First-principles data

* 2H-MoTe2:Nb (P63/mmc, [Nb] = 2.6×10²⁰ cm⁻³, 2% of Mo sites), non-SOC calculation, bulk layered phase, ordered array of charge-neutral dopants, undoped lattice constants from r2SCAN+rVV10: LAK on r2SCAN+rVV10 geometries (remark: the same calculation in HSE06 missed its lab check) rigid-band optical effective mass of the undoped host along the c axis at the same hole density 1.71 mₑ, optical effective mass perpendicular to the c axis of the undoped host in the rigid-band approximation at the same hole concentration 0.971 mₑ